DFT results

Formula; Space group; Functional; Result; lab value
Rh-Zn-Al compound RhZnAl₂; I4̄m2; r2SCAN; "distance between the nearest rhodium and aluminum atoms 2.65 angstrom; distance between the nearest zinc and aluminum atoms 2.65 angstrom"; -
C₅H₄N₂O₅Pb; P2₁/c; r²SCAN+rVV10 shifted to the HSE06 gap; "refractive index for 589 nm light polarised parallel to the c-axis 1.66; refractive index along a* (λ = 589 nm) 2.04; refractive index along the b axis at 589 nm 2.18"; -
Ba-Pd-Ag-In compound Ba₂Pd₄AgIn₃; P4̄m2; r2SCAN; "plasma frequency 4.13 eV; v_F,rms 5.67 ×10⁵ m/s; ρ_0λ product 17.4 ×10⁻¹⁶ Ω m²; smallest principal plasma frequency 3.12 eV; ω_p,max 4.56 eV; ρ_0λ along the best axis 14.6 ×10⁻¹⁶ Ω m²"; -
iron(II) titanate; Cmcm; r²SCAN+U; "ΔE_hull 76 meV per atom; density 3.40 g/cm3"; FeTiO3 (ilmenite, R-3): density = 4.7 g/cm³ (from specific gravity)
Au-Zn-In compound Au₈Zn₃In₂; Cmmm; r2SCAN; "In 5p PDOS per atom integrated over occupied states 2.3; band center ε_5p − E_F of occupied In states -3.60 eV"; -
BaScCr2O8; P-3m1; r²SCAN+U; "mean net atomic charge of Ba from Bader analysis 1.69 e; mean net atomic charge of Sc from Bader analysis 2.16 e; mean net atomic charge of Cr from Bader analysis 2.17 e; mean net atomic charge of O from Bader analysis -1.02 e"; -
K₂FeCl₂F₂; C2/m; r²SCAN+U; hole effective mass along b 9.5 mₑ; -
Sr-Mg-Zn compound Sr₂Mg₅Zn₄; C2/m; r2SCAN; ΔE_f -0.10 eV/atom; -